Computed values

r²SCAN+rVV10 run on substrate-free ultrathin film of anatase-type TiO₂ (parent space group I41/amd, (001) orientation, 6 cation layers), 2×2 surface unit cell, area 57 Å², HF adsorbed on both sides, 6 on each (remark: not checked against measurements) finished: in-plane surface stress τ in the direction of the 7.55 Å cell vector (positive in tension) = 1.01 N/m, surface stress perpendicular to the 7.55 Å cell edge (tensile positive) = -2.28 N/m, absolute shear surface stress along the 7.55 Å lattice vector = 0.00 N/m